When the solid phase of La(iPr-guan)3 (molecular crystal, space group C2/c, Z = 4 in the primitive cell, hypothetical structure based on the Nd analogue) is calculated with rev-vdW-DF2, the average lanthanum–nitrogen bond length is 2.535 angstrom, the smallest intermolecular C–H separation is 2.78 angstrom, the minimum intermolecular H–H distance is 2.22 angstrom and the minimum intermolecular C–C distance is 3.55 angstrom.